First-principles data

When Heusler LiNi₂Sn is calculated with r²SCAN, the magnetic moment is 0.00 μB/atom.
When Ca3MoO6 (space group P21/c) is calculated with HSE06, the magnetic moment is 0.00 μB/atom.
We ran r2SCAN+rVV10 on rhombohedral molybdenum diboride and found that its magnetic moment is 0.00 μB/atom.
We ran r2SCAN+rVV10 on Pb₁₅MnS₄₈ (space group P1) and found that its magnetic moment is 0.00 μB/atom.
We ran GGA-PBEsol on BiSc4Se3 (space group Pmmm) and found that its magnetic moment is 0.00 μB/atom.
We ran r²SCAN on β-DyAl3 (space group R-3m) (remark: 4f moments left out) and found that its magnetic moment is 0.00 μB/atom.
We ran r²SCAN on SiP2O7 (space group P63/m) and found that its magnetic moment is 0.00 μB/atom.
We ran r2SCAN+rVV10 on Ba₄InI₃ (space group Pm3̄m) and found that its magnetic moment is 0.00 μB/atom.